DFT results

[HISS+SOC] Ga3AlP3Sb (space group R3m), on the lattice of Ga3AlP3As: theoretical band gap = 0.73 eV
[HSE06] cubic Au₄InPd₇ (space group P-43m, no. 215): theoretical band gap = 0.00 eV
[MS2] IrPd2NiGe2 (space group P-4m2): theoretical band gap = 0.00 eV
[r²SCAN+rVV10] Ag8SF6 (space group R-3), +1.5% biaxial strain in the (10-10) plane: theoretical band gap = 0.30 eV
[B3PW91] In3AlSb3As (space group Cm), -1.5% uniaxial strain along [100], other dimensions held: theoretical band gap = 0.96 eV
[DD-RSH-CAM] rhombohedral RbAuICl (space group R3m, no. 160): theoretical band gap = 6.43 eV
[HSE06] monoclinic Li₂BiSbSe₄ (space group P2/m, no. 10), in the Li₂BiSbS₄ lattice: theoretical band gap = 1.09 eV
[r²SCANh+SOC] monoclinic K₂PbSSe (space group P2₁/m, no. 11): theoretical band gap = 1.73 eV
[vdW-DF3-opt1] ScIn2N3 (space group P-3m1), -1.5% biaxial strain in the (0001) plane, other dimensions held: theoretical band gap = 1.22 eV
[HSE06] trigonal In₂AlP₂As (space group P3m1, no. 156), (0001) plane strained biaxially by +1%: theoretical band gap = 1.71 eV
[r²SCAN] tetragonal SrRhZn (space group P4/nmm, no. 129): theoretical band gap = 0.00 eV
[PBEsol] tetragonal CaAuZn₂Si (space group I4mm, no. 107), ε_[100] = -2.4%, uniaxial: theoretical band gap = 0.00 eV
[LDA] monoclinic Ga₂AsSb (space group Cm, no. 8), ε_[100] = +1.5%, uniaxial: theoretical band gap = 0.00 eV [lab value: unstrained GaAs0.5Sb0.5 (alloy, F-43m): band gap = 0.81 eV]
[B1WC] rhombohedral CsInBr₂ (space group R-3m, no. 166), (0001) plane strained biaxially by +2.25%: theoretical band gap = 3.27 eV
[optB86b-vdW] tetragonal IrRhPt₁₀ (space group I4/mmm, no. 139), (001) plane strained biaxially by +3%: theoretical band gap = 0.00 eV
[HSE06] HgInPSe (space group R3m): theoretical band gap = 0.59 eV